Calculated properties

NaBa (space group Pm-3m) by DFT (PBE) → average volume per atom 52 Å³/atom
Li4Tl (space group I4/m) by r2SCAN meta-GGA → net magnetic moment μ 0.0 Bohr magnetons per atom